DFT results

Q: What does MS2 give for NbNi6Sc [#194]?
A: The formation energy is -0.34 eV/atom.

Q: What does r²SCAN give for ScSe3Si [#162]?
A: The formation energy is -1.22 eV/atom.

Task: estimate the optB86b-vdW result for S6TiZr [#6].
Answer: formation energy -1.20 eV/atom

Q: What does r²SCAN give for SrFe2O6 [P-31m]?
A: The formation energy is -1.78 eV/atom.

Task: estimate the rev-vdW-DF2 result for Mo15O64SZr8 [#8].
Answer: formation energy -2.44 eV/atom

Task: estimate the r²SCAN result for V3GaN [Cmcm].
Answer: formation energy -0.77 eV/atom

Q: What does r²SCAN+U give for CuNi8O16Zn7 [#12]?
A: The formation energy is -1.35 eV/atom.

Q: What does r²SCAN+rVV10 give for Cu2RbTaTe4 [#40]?
A: The formation energy is -0.53 eV/atom.

Task: estimate the r²SCAN result for ScCd15 [P4/mmm].
Answer: formation energy -0.03 eV/atom

Task: estimate the r²SCAN result for GaNSnSr2 [#11].
Answer: formation energy -0.78 eV/atom

Task: estimate the r²SCAN result for BaS4Sc2 [#62].
Answer: formation energy -2.31 eV/atom

Q: What does r²SCAN give for Sc2Te3 [Fddd]?
A: The formation energy is -1.44 eV/atom.